DFT results

| compound | symmetry | method | mean density of states in a window of roughly ±0.2 eV centred on E_F [states/eV per atom] |
|---|---|---|---|
| monoclinic Au3Pd2Ca2 | C2/m, no. 12 | r2SCAN+SOC | 0.330 |